compound  symmetry  case  method  electron affinity [eV]
NaBa2O6I  Fm-3m  (110) surface, 8.8 Å film  PBEsol+D3  3.01